Computed values

FeGa2Te4 [P-42m] | r²SCAN (remark: not the ground state) | electronic density of states near the Fermi level (within about 0.2 eV): 0.035 states/eV per atom | spin polarization ratio near the Fermi energy: -30.58 % | largest atomic spin magnetic moment: 3.247 μB